DFT results

Crystal; Space group; Theory; Result
Mg4TiN4; P-1; HSE; net moment 0.00 μB/atom
BaNpO₄; Pbcm, #57; HSE; energy of formation -3.12 eV/atom
Ti₅In₂; P2₁/m, #11; r²SCAN; energy of formation -0.20 eV/atom
PrNi₄B; P6/mmm, #191; r²SCAN; volume 12.8 Å³/atom